Computed values

the hydroxylated monoclinic HfO2(001) surface bearing 7.6 bridging OH/nm², after 1.9 OH/nm² were substituted by F (simulation cell with a 1.05 nm² cross-section parallel to the surface) was studied in r2SCAN+rVV10, where its shift of the vacuum level from the unmodified surface (against the potential deep in the slab) equals 0.34 eV.